Calculated properties

| crystal | system | method | remark | 0/-1 CTL relative to the In0.5Ga0.5As VBM [eV] |
|---|---|---|---|---|
| an As dangling bond (backed by one As, one Ga and one In) with added Cl near the interface of Al2O3 on As-terminated In0.5Ga0.5As(001) | 0.9 Å into the In0.5Ga0.5As from interface 1, the upper As-terminated (001) face of In0.5Ga0.5As against Al2O3 | HSE06 | one site in one model; one charge is only metastable; a lower structure may be missing; the passivant doesn't stay bonded at the defect; the defect moves or rebonds away from this site; a nearby site is lower; a lower state of another sort isn't counted; this method missed its lab check | -0.15 |